DFT results

| Crystal | Symmetry | Case | Method | Remark | Result |
|---|---|---|---|---|---|
| La2PdCu3Al4 | C222, No. 21 | Fe substitutional on Cu (4-fold site), on 1 of 9 sublattice sites | HISS | - | near-Fermi-level density of states (DOS, window half-width ≈ 0.4 eV) 0.488 states/eV per atom; highest spin moment of any atom 2.671 Bohr magnetons |
| Y6RuSb2 | P-62m | (10-10) surface, 7.0 Å film | HSE12s | doubtful: it includes the strain energy of another functional's geometry | surface formation energy 0.87 J m⁻² |
| Au3Ag2In3 | P63/mcm, No. 193 | Cd substitutional on Ag, on 1 of 8 sublattice sites | PET-OMat-S (machine-learned potential) | - | energy of substitution -0.09 eV |
| (010) Ge5S2Se2Te surface | Cm, No. 8 | 5.9-Å-thick slab | hybrid DFT (HSE06) | - | electron affinity χ 4.01 eV |